We ran r²SCAN on V2AlC MAX phase (space group P6_3/mmc) and found that its atomic volume is 11.8 Å3/atom.